First-principles data

According to CCSD(T)//PBE0-D3(BJ), the gas-phase reaction [CdF2]2 → 2 CdF2 (remark: not checked against measurements) has a 298 K dissociation enthalpy of 138.0 kJ mol⁻¹.

At the transition-state theory on optB88-vdW//r2SCAN+rVV10 (no better than guessing on published processes) level, the initial uptake of bis(ethylcyclopentadienyl)ruthenium after the inhibitor hexafluoroacetylacetone (enol) (100 Pa; a full layer wherever it stays) on adsorbate-free Ru(0001) against model SiOCH (methylated a-SiO₂, 2.8 Si-bound CH₃ and 1.4 OH per square nanometre) (precursor supplied at 10 Pa) (remark: r2SCAN+rVV10 missed its lab check on sticking probabilities; first steps on ideal surfaces, not a film's selectivity; one patch of a glass that a learned potential made; the slab may have a lower form; this approach missed its lab check on selectivity; uptake on Ru(0001) is rough; uptake on SiOCH may be too high) shows a log10 uptake rate on Ru(0001) minus log10 uptake rate on SiOCH at 250 °C of 10.4 and a log10 uptake rate on Ru(0001) minus log10 uptake rate on SiOCH at 350 °C of 7.9.

At the DD-r2SCAN level, a phosphorus dopant on a hafnium site (P_Hf) in monoclinic hafnium dioxide (net spin moment: 1 μB for charge 0, 0 μB for charge -1) (remark: one charge is never the lowest (negative U); the host also self-traps holes; such values missed their lab check) shows a vertical emission energy for radiative hole capture at charge state -1 of 1.90 eV and a vertical absorption energy for exciting a valence band electron to the defect at charge 0 of 4.70 eV.

According to DFT (r2SCAN), an In atom (neighbours O at 2.06, 2.08 and 2.23 Å; nearest metal In at 3.13 Å; 1.88 Å from the defect) with the most spin in its sphere at an O vacancy (charge +1; the missing O was bonded to 3 In; nearest metals In at 1.9 Å, In at 2.1 Å, In at 2.7 Å, Zn at 3.0 Å and Zn at 3.3 Å) in a-In-Zn-O (cation ratio In:Zn = 1:1) (remark: a learned potential made the glass; this form is never the stable one in HSE06) has a s-orbital spin population in the atom's PAW sphere of 0.065 electrons, a spin-up minus spin-down p occupancy of the atom's PAW sphere of 0.069 electrons and a spin-up minus spin-down d occupation in the atom's PAW sphere of 0.005 electrons.

According to RPBE ΔSCF on r2SCAN+rVV10 geometries, a surface Ru atom (bonded to 9 Ru, and to N of the adsorbate; 0.1 Å above the adsorbate-free surface's top heavy atom) beside reacted SiH2(NMe2)2 (split into C4H13N2Si (on Ru) and H (on Ru)) on clean Ru(0001) (adsorbed at a surface density of 0.99 × 10¹⁴ per cm²) (remark: its lab check passed, but had no case like this; other products may be lower) has a binding energy of the Ru 3d5/2 photoemission line (zero at the Fermi level, calibrated using one measured line) of 279.85 eV and a Ru 3d5/2 core-level shift with respect to the substrate line of -0.15 eV.

At the DFT (r2SCAN) level, substitutional N at the O site in low-density amorphous InGaZnO₄ (ρ = 5.53 g/cm³) (mean value over the sites) (remark: a learned potential made the glass; not checked against measurements, and a related check on crystals missed; the RPA puts such levels lower in energy) shows a (−1/+1) CTL below the CBM of 0.69 eV.

According to ωB97M-V//ωB97X-D3(BJ), the gas-phase dissociation SiCl(OMe)2⁻ → SiCl(OMe) + OCH3⁻ (remark: not checked against measurements) has a 0 K dissociation energy of 3.36 eV.

According to PBEsol on HSE06 geometries, Mg on Si's site next to N on O's site in α-quartz SiO2 [P3221] (charge 0, spin 1/2, about C1 symmetry, nucleus: O with 1 Si at 1.56 Å and 1 Mg at 1.85 Å, 2.85 Å from the atom with the most spin) has an isotropic ¹⁷O hyperfine constant A_iso of -2.52 MHz, a uniaxial hyperfine constant b of the oxygen-17 nucleus (A∥ = a + 2b) of -4.95 MHz, a ¹⁷O nuclear quadrupole coupling e²Qq/h of -2.12 MHz and a spin density integrated over the atom's Voronoi cell of 0.030 electrons.

At the BEEF-vdW on rescaled rev-vdW-DF2 geometries level, outward migration of oxygen at Pd(100) (from the preferred subsurface site in the top 2.15 Å to the preferred adsorption site, at 1.6 O atoms per nm²) shows an overall ΔE‡ (no ZPE correction) of 0.08 eV.

At the CCSD(T)//ωB97X-D3(BJ) level, the gas-phase dissociative electron attachment e⁻ + ZrCpH3 → ZrH3 + Cp⁻ (remark: not checked against measurements) shows a reaction threshold energy from thermochemistry at 0 K of 3.01 eV.

According to ωB97X-D3(BJ), the gas-phase reaction MoO2Br2 + SiH3OH → MoO(OSiH3)(OH)Br2 (second reactant: a molecular model of a lone silanol, in its smallest model; surface modeled: silica) has a Δ‡S at 298 K and 1 bar (singlet PES, referenced to separated reactants) of -174.0 J/(mol K) and a ZPVE term in the enthalpy barrier for the singlet channel with respect to infinitely separated reactants of -4.2 kJ mol⁻¹.

At the scalar-relativistic MP2 level, an isolated neutral I–Ta atom pair (vs. Ecm, classical scattering on the repulsive part of V(r), lowest state found) (remark: not checked against measurements; less sure, as one determinant describes the pair poorly) shows a σMT(E = 100 eV) of 5.81 Å², a σMT(E = 300 eV) of 3.71 Å² and a σMT(E = 1000 eV) of 2.11 Å².

According to PBEsol ΔSCF on r2SCAN+rVV10 geometries, a surface Ti atom (bonded to H and 8 Si, and to S of the adsorbate; level with the adsorbate-free surface's top heavy atom) beside reacted H2S (split into SH (on Si and Ti) and H (on Si and Ti)) on bare, unpassivated (001) surface of the C54 polymorph of TiSi₂ (adsorbed at a surface density of 0.64 × 10¹⁴ per cm²) (remark: its lab check passed, but had no case like this; the thin slab distorts; the surface is metastable, as it has a lower form; its calibration, in a metal, may not carry over; other products may be lower) has a binding energy of the Ti 2p3/2 photoemission line (zero at the Fermi level, calibrated using one measured line) of 453.93 eV.

At the B3LYP-D4/C-PCM level, the fifth transition state in the aqueous cleavage of the Si-N bond of Si(NH2)2F-NH2 (a cluster model of silicon nitride) by water (helped by H3PO4) (3 further explicit waters, etchant at 1 mol/L, associative path; at this point: Si-N breaks) shows a Si–N_LG distance (LG: leaving group) of 3.008 Å and an imaginary frequency magnitude of 102 cm^-1.

According to CCSD(T)//ωB97X-D3(BJ), the gas-phase dissociative electron attachment e⁻ + CoMe(CO) → CoMe⁻ + CO (remark: not checked against measurements; a ground state's spin is unsure) has a reaction threshold energy from thermochemistry at 0 K of 0.92 eV.

At the DFT (PBEsol) level, Eu-substituted m-phase Hf₀.₅Zr₀.₅O₂ (P21/c) with a Eu cation fraction of 18.8% and a compensating O-vacancy fraction of 4.69% (σ = 0, single SQS configuration, Hf₁₃Zr₁₃Eu₆O₆₁) (remark: not checked against measurements) shows a short lattice constant of the pseudocubic cell of 5.201 Å, a length of the middle pseudocubic axis of 5.227 Å and a length of the longest pseudocubic cell edge of 5.338 Å.

At the r2SCAN-D4//ωB97X-D3(BJ) level, dissociative ionization of gas-phase SeHCl by electron impact to give SeCl⁺ + H + 2e⁻ (remark: not checked against measurements) shows a reaction threshold energy from thermochemistry at 0 K of 12.18 eV.

At the LAK + Landauer transport level, fcc-Rh(001)/O/fcc-Rh(001) with an interfacial O areal density of 15.6 nm⁻² (stack order bottom → top, close-packed rows ∥) (remark: the same calculation in r2SCAN missed its lab check on sharp joins of pure metals; an idealized interface) shows a RA product of 0.744 fΩ m², a R̄ of 64.2 % and a Landauer G/A of 0.8625 ×10¹⁵ S/m².

According to scalar-relativistic ωB97M-V, an isolated neutral Ge–Ag atom pair (collision: head-on, energy: CM frame, electronic state: lowest found) (remark: not checked against measurements) has a classical turning point at 1 eV of 1.892 Å, a classical turning point at 3 eV of 1.783 Å, a classical turning point at 10 eV of 1.589 Å, a classical turning point at 30 eV of 1.366 Å, a classical turning point at 100 eV of 1.111 Å and a classical turning point at 300 eV of 0.878 Å.

At the RPBE on rescaled r2SCAN cells level, amorphous Ti60Ni40 (without spin) (remark: not checked against measurements; a learned potential made the glass) shows a density of 5.79 g/cc.

At the ωB97M(2)//PBE0-D3(BJ) level, the gas-phase reaction H2O2 → 2 OH (remark: not checked against measurements) shows a ΔH_rxn at 298 K of 207.3 kJ mol⁻¹.

At the DFT (r2SCAN) level, an Ru atom dissolved interstitially in amorphous TiO₂ (total charge 0, sample mean over the set of cells) (remark: a learned potential made the glass; a saddle is unconfirmed) shows a QTAIM charge of Ru at the transition state of migration of 0.69 e, a total magnetisation at the diffusion saddle point of 0 μ_B, a d_min(Ru–X), X = any atom, migration saddle point of 1.99 Å and a strain energy of the glass at the transition state of migration of 1.97 eV.

At the DFT (r2SCAN) level, Pd migration by the interstitial mechanism in diamond cubic Si [Fd-3m] (path: the lowest for long-range travel, charge 0) (remark: this method missed its lab check) shows a minimum eigenvalue of ΔPij = Pij(saddle) − ⟨Pij(ground state)⟩, averaged over orientations, P being the elastic dipole tensor (positive for expansion) of 1.6 eV, a ΔP2 (ΔP1 ≤ ΔP2 ≤ ΔP3), principal values of the saddle-point elastic dipole minus the orientation-averaged ground-state dipole, positive = expansive of 4.0 eV and a largest principal value of the saddle-point elastic dipole tensor relative to the orientationally averaged ground-state dipole tensor (positive for lattice expansion) of 4.0 eV.

At the ωB97M-V//ωB97X-D3(BJ) level, gaseous IrMeF⁻ (singlet, rearranged, anion of: fluoro(methyl)iridium) (remark: a ground state's spin is unsure) shows a ΔE(singlet → triplet) excluding zero-point energy of -0.08 eV.

According to r2SCAN+rVV10, the band of the Si-H stretch of SiH bonded to two Cl and Si (one mode per cell) at the reacting site after the step SiH2Cl2(g) → SiHCl2* + H* (at the two atoms of one dimer (bare Si and bare Si)) on clean Si0.75Ge0.25(001)-2×1 (cell area 2.4 nm²) (remark: the product may have lower forms) has a harmonic vibrational frequency of 2208 cm^-1, an anharmonic wavenumber estimated from a Morse potential of 2128 cm^-1 and a harmonic frequency of the deuterated isotopologue (D replacing H) of 1589 cm^-1.

According to r2SCAN on r2SCAN+rVV10 geometries, a free-standing (110)-cut membrane of rutile-structured TiO₂ (P42/mnm) comprising 4 cationic layers (double-sided adsorption, 1 H₂O per side per (2×1) cell of 38 Å²) (remark: not checked against measurements; sensitive to the arrangement of H) has an unsigned vacuum potential jump ΔV_vac between opposite faces of 0.01 eV.

According to HSE06 on r2SCAN geometries, a Ga atom (neighbours O at 1.81, 1.83, 1.87 and 1.90 Å; nearest metal Zn at 3.04 Å; 4.14 Å from the defect) at an O vacancy (charge +1; the missing O was bonded to 1 In, 1 Ga and 1 Zn; nearest metals Ga at 1.7 Å, Zn at 2.0 Å, In at 2.5 Å, Ga at 3.1 Å and In at 3.4 Å) in amorphous In-Ga-Zn oxide (In:Ga:Zn = 1:3:2) (remark: not checked against measurements; a learned potential made the glass; this method's Ga and In couplings were 30 to 70% too small in two measured radicals; the isotropic part lacks core polarization; this form is never the stable one in HSE06) has an isotropic hyperfine coupling a_iso of gallium-69 of 50.7 MHz, a smallest-magnitude principal value of the ⁶⁹Ga hyperfine tensor of 46.8 MHz, an intermediate-magnitude ⁶⁹Ga A-tensor principal component of 47.0 MHz and a ⁶⁹Ga hyperfine coupling Azz (largest-magnitude principal value) of 58.2 MHz.

At the r2SCAN+rVV10 level, an O atom (in C8H11O2Si; bonded to C and Si; one of 2 alike) of the adsorbed product of the step N-H* + SiPh(OMe)3 → N-SiPh(OMe)2* + MeOH on β-Si3N4(0001) with 6.0 NH2 and 6.0 NH per nm² (coverage 0.67 per nm²) (remark: the product may have lower forms) shows an O–C bond length of 1.42 Å, an O–Si bond length of 1.64 Å and a perpendicular height above the outermost heavy atom of the adsorbate-free substrate of 2.5 Å.

At the hybrid DFT (HSE06) level, a vacancy–aluminum defect pair (V_O–Al_Zr) in monoclinic hafnium zirconate [Pc] (polar orthorhombic phase, Hf and Zr in alternate (001) planes, charge +2, spin 1/2, on the O site with 2 Hf and 2 Zr at a mean 2.19 Å, about C1 symmetry, nucleus: Hf with 6 O at 2.00 to 2.21 Å, 3.26 Å from the atom with the most spin) shows a spin density integrated over the atom's Voronoi cell of -0.004 electrons and an atomic d spin population ρd (PAW sphere) of -0.003 electrons.

At the r2SCAN-D4//ωB97X-D3(BJ) level, the gas-phase dissociative ionization e⁻ + AlCl(NiPr2) → AlCl + NiPr2⁺ (rearranged) + 2 e⁻ (remark: not checked against measurements) shows a reaction threshold energy from thermochemistry at 0 K of 7.21 eV.

At the DFT (r2SCAN) level, an extra La atom in amorphous La2O3 (charge +3, Fermi level at mid-gap, mean over cells' lowest sites) (remark: not checked against measurements; a learned potential made the glass; the glass settled further in some cells) shows an E_sol vs. bulk La of -5.36 eV and a solution energy relative to a free La atom of -9.29 eV.

At the harmonic transition-state theory on rev-vdW-DF2 level, the dissociation of adsorbed CH₃OH into adsorbed CH₃O and H on Mo(111) (remark: this method missed its lab check on barriers) shows a log10 of the rate constant of the forward reaction in s⁻¹ at 200 °C of 10.4, a log10 of the rate constant of the forward reaction in s⁻¹ at 300 °C of 10.8, a log10 of the rate constant of the forward reaction in s⁻¹ at 400 °C of 11.2, a common logarithm of the rate constant of the back reaction in s⁻¹ per site, at 300 °C and unit coverages of 0.3 and a log10 of the probability of reaction per surface impingement from the gas at 300 °C of 0.0.